crystal, symmetry, functional, plasma frequency [eV], rms Fermi velocity [×10⁵ m/s], resistivity times mean free path [×10⁻¹⁶ Ω m²], lowest plasma frequency [eV], highest plasma frequency [eV], resistivity times mean free path along best axis [×10⁻¹⁶ Ω m²]
HfTiZn2, No. 123, r2SCAN meta-GGA, 4.57, 5.66, 13.6, 3.60, 4.99, 11.2
Ca2Zn4GaSi3, No. 115, r2SCAN meta-GGA, 4.41, 8.35, 24.3, 1.62, 5.28, 17.5
MnHf3Se8, No. 166, r²SCAN+rVV10, 1.50, 3.65, 83.7, 0.90, 1.73, 64.2
BaScSn, No. 129, r2SCAN meta-GGA, 0.89, 2.49, 171, 0.34, 1.06, 120
Sr2CuHfSe5, No. 36, r²SCAN+rVV10, 1.70, 2.66, 47.5, 0.64, 2.39, 25.9
Sr2RhGa, R3m, r²SCAN+rVV10, 3.75, 5.20, 19.0, 3.03, 4.07, 17.1
Cu2InGa3, No. 115, r2SCAN meta-GGA, 8.35, 12.4, 9.08, 8.19, 8.42, 8.95
NbWMo3, No. 12, r2SCAN meta-GGA, 6.85, 7.93, 8.98, 6.46, 7.06, 8.56